With r²SCAN, we obtain for one C atom captured by the Hf monovacancy in hexagonal hafnium diboride (HfB2) (P6/mmm, #191) (C adjacent to 3 B, with B of the host shifted off the regular lattice sites) (remark: rough, from a coarse k-mesh) a trace of the relaxation volume tensor of -5.0 Å3.
With LAK on r2SCAN geometries, we obtain for an O atom (bonded to 3 In; 3.18 Å from the defect) at an O vacancy holding one H (charge -1; as H on metal; the missing O was bonded to 2 In and 2 Ga; nearest metals Ga at 1.6 Å, Ga at 1.7 Å, In at 2.5 Å, In at 2.9 Å and In at 3.5 Å) in amorphous oxide with a metal composition of In:Ga:Zn = 3:2:1 (remark: such values missed their lab check; a learned potential made the glass; metals trap two of the electrons, and in HSE06 such forms are almost never as stable as charge +1; includes a lasting rearrangement of the glass) a ¹⁷O quadrupolar coupling constant C_Q of 4.80 MHz.
With TASK on r2SCAN+rVV10 geometries, we obtain for chlorine-doped 2H-WSe2 (P63/mmc) at a doping level of 3.2×10²⁰ atoms/cm³ (1% Se-site substitution) (non-SOC calculation, bulk layered phase, ordered array of charge-neutral dopants, undoped lattice constants from r2SCAN+rVV10) (remark: the same calculation in HSE06 missed its lab check) a conductivity effective mass along c (pristine host, rigid-band model, same electron density) of 0.568 m_e and a m_opt,⊥c (undoped host, RBA, matched electron concentration) of 0.575 m_e.
With r2SCAN+rVV10, we obtain for rock salt GaN with Li on 8.33% of the cation sites and Hf on 16.7% of the cation sites (stress-free, one quasi-random Ga36Hf8Li4N48 cell) (remark: this method missed its lab check) an energy relative to the wurtzite phase of 463.0 meV per formula unit.
Calculations on an O atom (bonded to 3 In and 1 Ga; 2.90 Å from the defect) at interstitial H (charge -1; as a hydroxyl; nearest metals Ga at 2.3 Å, Ga at 2.4 Å, In at 2.8 Å, In at 3.0 Å and In at 3.1 Å) in amorphous In-Ga oxide (In:Ga = 3:1) with HSE06 on r2SCAN geometries (remark: such values missed their lab check; a learned potential made the glass; it may ionize in a larger cell; metals trap two of the electrons, and in HSE06 such forms are almost never as stable as charge +1) yield a ¹⁷O quadrupolar coupling constant C_Q of 2.43 MHz.
Calculations on the aqueous equilibrium [TaO(C6H4O2)(OH)2(H2O)]⁻ ⇌ [TaO(C6H4O2)(OH)3]²⁻ + H⁺ (ligand, in any protonation state: catecholate) with PBE0-D3(BJ)/SMD//B3LYP-D4 with 12 explicit outer waters (remark: the same calculation in ωB97M-V/SMD missed its lab check; the method's mean absolute error on like measurements is 2.2 log units) yield a −log K_a at 25 °C of 6.9.
With HSE06, we obtain for interstitial O near the interface of amorphous HfO2 on amorphous SiO2 (5.3 Å into the amorphous HfO2 from interface 1, bonded to 2 O at charge +2, bonded to 3 Hf at charge -2) (remark: one site in one model; a metastable level; this method missed its lab check; includes rebonding) a ΔQ between the relaxed geometries of charge states +2 and +1 of 19.9 amu^½ Å.
Calculations on an O atom (in a molecule with no bond to the surface; bonded to C and Si; accepting an H bond from O; one of 3 alike) of intact adsorbed SiPh(OMe)3 on hydroxyl-covered (0001) face of alpha-Al2O3 bearing 15.3 bridged OH groups per square nanometre (coverage 0.73 × 10¹⁴ cm⁻²) with HSE06 ΔSCF on r2SCAN+rVV10 geometries (remark: not checked against measurements) yield a core-level O 1s binding-energy shift (relative to O bonded to C and Si in gaseous SiPh(OMe)3) of -0.33 eV.